Calculated properties

According to r²SCANh, TlAgZn2Se4 (I-42m, No. 121) has a magnetic moment of 0.0 μB/atom.
At the r2SCAN level, BaYPt4 (F-43m) shows a density of 14.01 g/cm³, an energy above competing phases of 130 meV/atom, a cohesive energy of 5.72 eV/atom and a states at Fermi level of 0.74 per eV per atom.
According to r2SCAN, TaIrSi (F-43m, No. 216) (elements: metals) has an energy of the cheapest swap of two unlike atoms of 3.87 eV.
According to r2SCAN, BaNd2Ir2H12Te (C2/m, No. 12) (remark: 4f moments left out) has a magnetic moment of 0.0 μB/atom.
According to r2SCAN, Zn5Re2N8 (P-4) has a density of 7.03 g/cm³, an energy above competing phases of 1 meV/atom and a cohesive energy of 4.19 eV/atom.
According to r2SCAN, NiPd3AlGe3 (Pm, No. 6) has a formation energy of -0.5 eV/atom.
According to r2SCAN, NaCu3Mn4O12 (Im-3, No. 204) has a density of 5.71 g/cm³, an energy above competing phases of 12 meV/atom, a cohesive energy of 4.58 eV/atom and a states at Fermi level of 0.29 per eV per atom.
According to HSE06, TlLaTe2 (R-3m, No. 166) has a calculated band gap of 1.3 eV.
At the r²SCAN+rVV10 level, KGaGeSe4 (I-4, No. 82) shows a shear modulus of 12.9 GPa and a Young's modulus of 32.3 GPa.
According to a search for surface states (r²SCAN), AgGaSi3H2Br3 (C2/m, No. 12) has a calculated part of the gap that surface states fill of 0.00 eV, a calculated reach of filled surface states into the gap of 0.00 eV and a calculated reach of empty surface states into the gap of 0.00 eV.
According to r²SCAN+rVV10, Zn3Ga2GeSe4S4 (P-4, No. 81) has a density of 4.61 g/cm³, an energy above competing phases of 32 meV/atom and a cohesive energy of 3.46 eV/atom.
At the HSE06, as a correction to r²SCAN+rVV10 level, the (010) Mg3Te2Se surface (Cc, No. 9) (against: InP) shows an ionisation energy by HSE06 of 6.41 eV and an electron affinity by HSE06 of 3.21 eV.
According to r²SCAN+rVV10, GeSi5C6 (P31m) has a density of 3.74 g/cm³, an energy above competing phases of 62 meV/atom and a cohesive energy of 6.41 eV/atom.
According to r²SCAN+rVV10, MgZn2TeSe2 (Cmc2_1, No. 36) has a formation energy of -0.9 eV/atom.
At the r2SCAN level, antiperovskite Ti3TlC shows a volume of 15 Å³/atom.
According to r2SCAN, KCuZrS3 (Cmcm, No. 63) has a density of 3.71 g/cm³, an energy above competing phases of -73 meV/atom and a cohesive energy of 4.70 eV/atom.